Computed values

r2SCAN predicts that Cl substituting for O (next to 2 Ta and 1 W) in WTaO4 (space group P-421m) (1 in 16) has a lattice constant a of 4.970 Å, a lattice constant c of 5.781 Å, a mean distance from the doped site to its 3 nearest neighbours of 2.410 Å and a change in volume per atom of 3.804 %.